{"compound": "unsupported (001) nanosheet comprising 4 cationic layers of t-Hf0.5Zr0.5O2 (P42/nmc)", "system": "indexed on a 3.6 × 3.6 × 5.2 Å cell, Hf and Zr in alternate planes, in-plane lattice relaxed, with areas as cut, bare", "method": "r2SCAN on r2SCAN+rVV10 geometries", "remark": "not checked against measurements", "total energy of the corresponding bulk phase relative to the bulk m-phase (P21/c) [meV per cation]": 113.7}
{"compound": "the reaction Rh(cod)(Cp)* → Rh(Cp)* + cod* on Rh(111) precovered with 5.1 O per nm²", "system": "1.57 nm² cell, cod: 1,5-cyclooctadiene", "method": "harmonic transition-state theory on rev-vdW-DF2", "remark": "this method missed its lab check on clean surfaces' barriers; DFT didn't follow the whole path; may be too fast, as any rise to the separated fragments isn't counted", "log10 k_fwd (s⁻¹) at 200 °C": -5.1, "log10 k_fwd (s⁻¹) at 300 °C": -2.0, "log10 k_fwd (s⁻¹) at 400 °C": 0.2}
{"compound": "B-Ta2O5", "space_group": "C2/c", "system": "Ga on Ta's site", "method": "DD-RSH-CAM", "closest gallium–oxygen distance, charge state 0 [Å]": 1.83, "magnitude of the Ga displacement from its lattice site for defect charge 0 [Å]": 0.24, "closest gallium–oxygen distance, charge state -1 [Å]": 1.91, "magnitude of the Ga displacement from its lattice site for defect charge -1 [Å]": 0.18, "closest gallium–oxygen distance, charge state -2 [Å]": 1.88, "magnitude of the Ga displacement from its lattice site for defect charge -2 [Å]": 0.08}
{"compound": "splitting of a free ZnCl(OSiH3) molecule into neutral Zn(OSiH3) and Cl fragments", "method": "CCSD(T)//ωB97X-D3(BJ)", "remark": "not checked against measurements", "BDE at 0 K [eV]": 4.52}
{"compound": "supported Pt_3 cluster on bare TaC(100)", "system": "unreacted with the surface", "method": "RPBE", "remark": "the same calculation in r2SCAN+rVV10 missed its lab check", "energy of the heaped or upright form less the flat-lying form [eV]": 0.11}
{"compound": "zinc-blende GaAs", "space_group": "F-43m", "system": "interstitial N, charge 0, spin 1/2, about C2v symmetry, nucleus: N with 1 As at 1.78 Å and 2 Ga at 1.91 to 1.92 Å, part of the defect, 1.78 Å from the atom with the most spin", "method": "DD-PBE0 on HSE06 geometries", "a_iso(¹⁴N) [MHz]": 2.09, "b(¹⁴N) in A∥ = a + 2b [MHz]": 3.91, "¹⁴N quadrupole coupling constant e²qQ/h [MHz]": -4.26, "integrated spin magnetization in the atom's Voronoi volume [electrons]": 0.068}
{"compound": "gas-phase ion-pair formation e⁻ + NHtBu → tBu⁺ + NH⁻ + e⁻", "system": "parent molecule: tert-butylaminyl radical", "method": "B2GP-PLYP-D3(BJ)//ωB97X-D3(BJ)", "remark": "not checked against measurements", "Eth (thermochemical, 0 K) [eV]": 9.66}
{"compound": "zinc-blende boron monophosphide", "method": "r2SCAN+rVV10//rev-vdW-DF2", "remark": "not checked against measurements", "E_f (from α-boron and black phosphorus) [eV/atom]": -0.49}
{"compound": "substrate-free ZrO2 film 8 cation layers thick, cut parallel to the (-101) plane of the monoclinic P21/c crystal", "system": "with 3 × (O added as a peroxide) on each face per 35 Å² cell", "method": "r2SCAN+rVV10", "remark": "not checked against measurements", "avg. bond length (cation layer no. 1 from the surface, top/bottom avg.) [Å]": 2.157, "avg. bond length (cation layer no. 2 from the surface, top/bottom avg.) [Å]": 2.153, "avg. bond length (cation layer no. 3 from the surface, top/bottom avg.) [Å]": 2.142, "avg. bond length (cation layer no. 4 from the surface, top/bottom avg.) [Å]": 2.143}
{"compound": "Si-doped 180° (010) domain wall (Si on the Zr site) in the polar orthorhombic Pca2_1 phase of ZrO2", "system": "with the tetragonal pattern kept and the polar layers in register, charge 0, defect at (0, 0, 0) of the non-polar parent's cell, one defect per 54 Å² of wall, wall moving with oxygen staying in its cation tetrahedron", "method": "HSE06 on r2SCAN+rVV10 geometries", "remark": "not checked against measurements; the defect partly reverses its neighbours; the wall slides freely from some places", "maximum cumulative energy rise as the domain wall passes the defect, easier direction [eV]": 0.837, "highest overall energy barrier for domain-wall motion past the defect in the harder direction [eV]": 0.839}
{"compound": "V_O with added S near the a-Al2O3/a-InGaZnO4 interface", "system": "0.4 Å into the amorphous Al2O3 from interface 2", "method": "HISS", "remark": "one site in one model; includes a wider rearrangement of the stack; an unsure charge correction; a lower structure may be missing; its depth differs with its charge; not checked against measurements", "binding energy Eb referenced to an isolated S atom, positive for a bound state, for the Fermi level at the valence band maximum of amorphous InGaZnO4 [eV]": 6.35, "binding energy of S relative to a free S atom (positive if bound), Fermi level at midgap of amorphous InGaZnO4 [eV]": 2.80}
{"compound": "amorphous In-Ga-Zn oxide (In:Ga:Zn = 5:1:3)", "system": "In atom (bonded to 6 O at 2.06 to 2.29 Å), defect-free, quenched sample 4", "method": "r2SCAN", "remark": "such values missed their lab check, which had only other elements; a learned potential made the glass; the sign means little, as η is near 1", "¹¹⁵In nuclear quadrupole coupling constant (C_Q) [MHz]": -175, "quadrupole asymmetry parameter η": 0.93}